formula	space group	functional	result
Sc₂TaNbO₈	No. 5	SevenNet-l3i5 (machine-learned potential)	isotropic shear modulus μ (Hill approximation) 51.10 GPa; Young's modulus E in the Hill approximation 136.8 GPa; VRH Poisson's ratio 0.339; speed of sound (longitudinal, polycrystalline) 5.923 km s⁻¹; transverse elastic wave velocity in the polycrystal 2.926 km s⁻¹; θ_D^el 434.5 K
RuCoCdAl	No. 99	MACE-MPA-0 (machine-learned potential)	isotropic shear modulus μ (Hill approximation) 55.21 GPa; Young's modulus E in the Hill approximation 144.0 GPa; stiffness matrix element C11 159.0 GPa; stiffness matrix element C12 83.22 GPa; stiffness matrix element C13 115.3 GPa; stiffness matrix element C33 177.8 GPa